Calculated properties

Calculations on [Ru(OH)₃(H₂O)₃] (solvent: water) (octahedral, one unpaired electron) with B3LYP-D4/C-PCM with 12 explicit outer waters yield a mean Ru–O(hydroxo) distance of 2.014 Å, a mean Ru–O(H2O) bond length of 2.133 Å, a mean number of H-bonds donated by the solute to the outer waters of 8 and an avg. no. of H-bonds accepted from outer H₂O of 5.7.